DFT results

r2SCAN+rVV10 gives tetragonal CoSrSi [P4/nmm] a volume of 22.5 Å³/atom.
rVV10 predicts that Bi2OSeCl2 [Cm] has a volume of 25.4 Å³/atom.
GGA-PBEsol gives InAl3P3As [P3m1] a volume of 22.2 Å³/atom.
SCAN+rVV10 gives tetragonal ordered Cs0.5K0.25Rb0.25CaSb [I4mm] a volume of 41.4 Å³/atom.